First-principles data

With r²SCAN, we obtain for an In atom (bonded to 5 O; 3.99 Å from the defect) at interstitial H (charge +1; as a hydroxyl; nearest metals Zn at 2.5 Å, In at 2.6 Å, Zn at 2.6 Å, Ga at 2.7 Å and Zn at 2.9 Å) in reduced-density amorphous InGaZnO4 (ρ = 5.53 g cm⁻³) (remark: such values missed their lab check, which had only other elements; a learned potential made the glass; the structure isn't a minimum in HSE06; includes a lasting rearrangement of the glass) a ¹¹⁵In nuclear quadrupole coupling constant (C_Q) of 258 MHz and a η_Q of 0.82.